First-principles data

1. BiTi$_2$O$_6$ (C2/c, #15): r2SCAN+rVV10 crystal density 6.02 g/cm³, energy above the convex hull of competing phases 17 meV/atom, cohesion energy 5.92 eV per atom
2. Ni2CuSi4 (R-3m): r²SCAN crystal density 5.28 g/cm³, energy above the convex hull of competing phases 30 meV/atom, cohesion energy 4.83 eV per atom, DOS at E$_F$ 0.24 per eV per atom
3. XeBr2 (Imma): r2SCAN+rVV10 crystal density 3.79 g/cm³, cohesion energy 1.02 eV per atom
4. Ti$_7$Ge (P222, #16): r²SCAN crystal density 5.01 g/cm³, energy above the convex hull of competing phases 63 meV/atom, cohesion energy 4.77 eV per atom, DOS at E$_F$ 0.75 per eV per atom
5. Zn$_4$SnO$_5$ (Pbca, #61): r2SCAN+rVV10 crystal density 5.74 g/cm³, energy above the convex hull of competing phases 16 meV/atom, cohesion energy 4.05 eV per atom
6. AgVNO$_5$ (C2, #5), spin polarization neglected: r2SCAN+U+rVV10 crystal density 4.27 g/cm³
7. CoGaSn$_2$Sb$_3$ (P$\bar{1}$, #2): r2SCAN+rVV10 crystal density 6.45 g/cm³, energy above the convex hull of competing phases 80 meV/atom, cohesion energy 3.38 eV per atom, DOS at E$_F$ 0.09 per eV per atom
8. InBS$_3$ (Cc, #9): r2SCAN+rVV10 crystal density 3.93 g/cm³, energy above the convex hull of competing phases 61 meV/atom, cohesion energy 4.20 eV per atom
9. Na$_2$AuAs (Cmcm, #63): r2SCAN+rVV10 crystal density 6.01 g/cm³, energy above the convex hull of competing phases -76 meV/atom, cohesion energy 2.84 eV per atom
10. K2NiF4-type Ba$_2$ZrO$_4$: r²SCAN crystal density 6.02 g/cm³, energy above the convex hull of competing phases -9 meV/atom, cohesion energy 6.40 eV per atom
11. ZnIn2SiN4 (Pna21): r²SCAN crystal density 6.19 g/cm³, energy above the convex hull of competing phases 57 meV/atom, cohesion energy 4.24 eV per atom
12. SnSbTe (R$\bar{3}$m, #166): r2SCAN+rVV10 crystal density 5.92 g/cm³, energy above the convex hull of competing phases 71 meV/atom, cohesion energy 3.04 eV per atom, DOS at E$_F$ 0.22 per eV per atom